First-principles data

formula & space group & functional & formation energy [eV per atom] \\
\hline
Y2RuPd & #225 & r2SCAN+rVV10 & -0.6 \\